PBEsol run on Sn3Sr2O8 (C2/m), (110)-oriented surface, slab thickness = 16.7 Å finished: γ_surf = 1.01 J/m2
MS-B86bl run on IrNbTaTi (F-43m), (110)-oriented surface, slab thickness = 8.9 Å (remark: doubtful: it includes the strain energy of another functional's geometry) finished: γ_surf = 2.54 J/m2